{"compound": "TlMn3O4", "space_group": "Fm-3m, No. 225", "method": "PBE+U", "heat of formation [eV atom⁻¹]": -1.53}
{"compound": "Si5Ge4Sn", "space_group": "R3m", "method": "rev-vdW-DF2", "remark": "doubtful: it includes the strain energy of another functional's geometry", "heat of formation [eV atom⁻¹]": 0.07}
{"compound": "C15 Bi2Rb", "method": "DFT (PBEsol)", "heat of formation [eV atom⁻¹]": -0.31}
{"compound": "MoFe2Sr5O10", "space_group": "I4/mmm, No. 139", "method": "PBE+U", "heat of formation [eV atom⁻¹]": -2.47}
{"compound": "Y4PN3", "space_group": "Pm-3m, No. 221", "method": "DFT (PBE)", "heat of formation [eV atom⁻¹]": -1.43}
{"compound": "CdPbSe2", "space_group": "P3m1, No. 156", "method": "rev-vdW-DF2", "heat of formation [eV atom⁻¹]": -0.46}
{"compound": "YAgSe2", "space_group": "P212121", "method": "DFT (PBEsol)", "heat of formation [eV atom⁻¹]": -1.21}
{"compound": "ReSnS2Se2", "space_group": "P3m1, No. 156", "method": "r2SCAN+D3(BJ)", "heat of formation [eV atom⁻¹]": -0.18}
{"compound": "quartz (SiO2)", "space_group": "P3121, No. 152", "method": "r2SCAN meta-GGA", "heat of formation [eV atom⁻¹]": -3.06, "experiment": "formation enthalpy = -910.94 kJ/mol (alpha quartz)"}
{"compound": "RuCo2Si", "space_group": "Fm-3m, No. 225", "method": "PET-OMat-S (machine-learned potential)", "heat of formation [eV atom⁻¹]": -0.04}
{"compound": "Al3GaP4", "space_group": "Pmm2, No. 25", "method": "r2SCAN meta-GGA", "heat of formation [eV atom⁻¹]": -0.34}
{"compound": "AlCsSeTe", "space_group": "Fmmm, No. 69", "method": "DFT (PBEsol)", "heat of formation [eV atom⁻¹]": -1.01}
{"compound": "ScPb2TaO6", "space_group": "Pmm2", "method": "DFT (PBE)", "heat of formation [eV atom⁻¹]": -2.36}
{"compound": "Cr4SeTe3", "space_group": "P4mm, No. 99", "method": "PBE+D3(BJ)", "heat of formation [eV atom⁻¹]": -0.01}
{"compound": "NbTaSb2", "space_group": "Imm2, No. 44", "method": "DFT (PBE)", "remark": "doubtful: it includes the strain energy of another functional's geometry", "heat of formation [eV atom⁻¹]": -0.06}
{"compound": "Co5Cr4Na3O16", "space_group": "P1, No. 1", "method": "PBE+U", "heat of formation [eV atom⁻¹]": -1.75}
{"compound": "Zn2GeSe3", "space_group": "P3m1", "method": "DFT-LDA", "heat of formation [eV atom⁻¹]": -0.33}
{"compound": "Ge7C", "space_group": "P3m1, No. 156", "method": "SCAN", "remark": "doubtful: it includes the strain energy of another functional's geometry", "heat of formation [eV atom⁻¹]": 0.36}
{"compound": "VTaLi2O6", "space_group": "R3, No. 146", "method": "DFT (PBEsol)", "heat of formation [eV atom⁻¹]": -2.55}
{"compound": "Ni4GeSn", "space_group": "P-6m2, No. 187", "method": "r2SCAN meta-GGA", "heat of formation [eV atom⁻¹]": -0.14}
{"compound": "ilmenite-type TiCdO3", "method": "DFT (PBEsol)", "heat of formation [eV atom⁻¹]": -2.33, "experiment": "formation enthalpy = -1186.6 kJ/mol (hexagonal, 298 K)"}
{"compound": "VReS4", "space_group": "P-6m2, No. 187", "method": "PET-OMat-S (machine-learned potential)", "remark": "doubtful: it includes the strain energy of another functional's geometry", "heat of formation [eV atom⁻¹]": -0.56}
{"compound": "AgSiF6", "space_group": "P-1, No. 2", "method": "DFT-LDA", "remark": "doubtful: it relaxed to a cell whose proportions differ from the given one's by over 8%", "heat of formation [eV atom⁻¹]": -2.58}
{"compound": "GaIn3N3As", "space_group": "P3m1, No. 156", "method": "r2SCAN meta-GGA", "heat of formation [eV atom⁻¹]": 0.01}